| formula | space group | method | remark | energy of mixing from SnO and CuO in the P4/nmm structure [meV/atom] |
|---|---|---|---|---|
| SnCuO₂ | P4mm | DFT (LDA) | doubtful: it includes the strain energy of another functional's geometry | 48.23 |